{"compound": "MgB2C2", "space_group": "Pnnm", "system": "neutral C interstitial, 60-atom cell", "method": "r2SCAN+rVV10", "total spin moment per cell [Bohr magnetons]": 2, "maximum site-projected spin moment [Bohr magnetons]": 0.244}